bare Mo(110) slab, surface Mo atom (bonded to 10 Mo, and to 2 C and Mo of the adsorbate; 0.1 Å above the adsorbate-free surface's top heavy atom) beside the adsorbed product of the step Mo(CO)6 → Mo(CO)5* + CO*, adsorbed at a surface density of 0.89 × 10¹⁴ per cm²
functional: PBEsol ΔSCF on r2SCAN+rVV10 geometries
remark: its lab check passed, but had no case like this; the product may have lower forms
Mo 3d5/2 binding energy (referenced to the Fermi level, calibrated to one measured line): 227.84 eV
Mo 3d5/2 BE shift from the substrate signal: -0.06 eV